Simulation summary

Formula; Symmetry; Theory; Shortest Cu–Ga distance [Å]; Shortest Sc–Cu distance [Å]; Shortest Sc–Ga distance [Å]
orthorhombic Cu3 Ga5 Sc2; Cmc2₁, #36; r²SCAN; 2.40; 2.74; 2.83